Computed values

uncovered, distorted (100) face of TaN in its cubic phase, surface Ta atom (bonded to H and 4 N, and to Si of the adsorbate; 0.6 Å below the adsorbate-free surface's top heavy atom) beside reacted SiH3(NiPr2) (split into C6H16NSi (on N and Ta) and H (on Ta)), coverage 0.65 per nm² | PBEsol ΔSCF on r2SCAN+rVV10 geometries (remark: its lab check passed, but had no case like this; the thin slab distorts; the surface is metastable, as it has a lower form; the slab is probably too thin, so it may be 0.4 eV off; other products may be lower) | tantalum 4f7/2 core-electron binding energy shift (ΔCEBE) from the same level in the substrate: -0.84 eV